DFT results

The etch step (*Si)GeCl3 + HCl(g) → *SiH + GeCl4(g) (HCl breaking the last Ge-Si back bond) on Si(111) with a single hydrogen atom chemisorbed on each first-layer silicon atom (in-plane cell area of 1.15 nm²) was studied in r²SCAN+rVV10, where its Ge-Cl distance at the transition state (a bond that the reaction forms) equals 2.56 Å, its Si-H distance at the transition state (a bond that the reaction forms) equals 1.82 Å, its scissile Cl–H bond length in the transition structure equals 1.78 Å, its scissile Ge–Si bond length in the transition structure equals 2.87 Å and its lower bound on the imaginary frequency of the transition state equals 937 cm^-1.

Within r²SCAN+rVV10, the etch step (*Ge)2GeCl2 + HCl(g) → (*Ge)GeCl3 + *GeH (HCl breaking the Ge-Ge back bond; once the site has reacted with 1 HCl) on (2×1)-reconstructed Ge(100) carrying one Cl on every dimer atom (cell area 1.28 nm²) (remark: includes the strain of a crowded layer) is found to have a Ge-Cl separation at the saddle point (bond formed in the reaction) of 2.51 Å, a Ge-H separation at the saddle point (bond formed in the reaction) of 2.07 Å, a Cl-H separation at the saddle point (bond broken in the reaction) of 1.37 Å, a Ge-Ge interatomic distance at the saddle point, a bond the reaction breaks of 3.35 Å and a lower bound on the imaginary frequency of the transition state of 233 cm^-1.

Within r²SCAN+rVV10, the etch step (*O)3GeF + HCl(g) → (*O)2GeClF + *OH (HCl breaking the Ge-O back bond; Ge in place of the reacting Si atom) on OH-terminated SiO₂(101) (α-cristobalite, single silanols, 4.9 OH nm⁻²) (in-plane cell area of 1.63 nm²) is found to have a Ge-Cl distance at the transition state (a bond that the reaction forms) of 2.65 Å, a O-H distance at the transition state (a bond that the reaction forms) of 1.08 Å, a scissile Cl–H bond length in the transition structure of 1.69 Å and a scissile Ge–O bond length in the transition structure of 1.86 Å.